Calculated properties

Within r2SCAN, a Sn-on-Cu substitution (SnCu) (site 1 of 2) in kesterite Cu2ZnGeTe4 (1 out of 10) is found to have a unit-cell parameter a of 6.093 Å, a c lattice constant of 12.16 Å, an average nearest-neighbor distance at the 4-coordinate dopant site of 3.025 Å and a ΔV/V (per-atom volumes) of 3.810 %.

N substituting for C (next to 4 Ta and 2 W) in Ta5WC6 (C2/m) (1 in 18) was studied in HSE06, where its DOS within ~0.4 eV of EF equals 0.273 states/eV per atom.

Within PBEsol, the (110) ScAu2Zn surface (Fm-3m, #225) (film 6.9 angstroms in thickness) is found to have a γ_surf of 1.19 J/m2.

the (11-20) HfZrCS surface (R3m, #160) (film 6.7 angstroms in thickness) was studied in HSE06, where its DOS within ~0.2 eV of EF equals 0.308 states/eV per atom.

A P-on-Ge substitution (PGe) (site 4 of 8) in ordered Sn0.1875Si0.3125Ge0.5 (R3m, #160) (4.17% P doping) was studied in rev-vdW-DF2, where its DOS within ~0.4 eV of EF equals 0.151 states/eV per atom.

Within optB86b-vdW, ordered Pd3Al0.5In0.5 (Fm-3m, #225) is found to have a cell volume per atom of 15.3 A^3/atom.

Within r2SCAN, the (10-10) CaAuAl surface (P-62m, #189) (film 12.3 angstroms in thickness) is found to have a calculated Eg of 0.00 eV.

Within WC, an Al-on-Ta substitution (AlTa) in wolframite-type ScTaO4 (P2/c, #13) (1 out of 4) is found to have a calculated maximum gap around the Fermi energy of 3.379 eV and a calculated HOMO-LUMO energy gap ΔEHL of 0.133 eV.